Computed values

Q: What does DFT-r2SCAN give for As7BiGa8 (F-43m, #216)?
A: The net magnetization is 0.00 Bohr magnetons per atom.

Task: estimate the r2SCAN+rVV10 result for Sr2LuBiO6 (P21/c).
Answer: net magnetization 0.00 Bohr magnetons per atom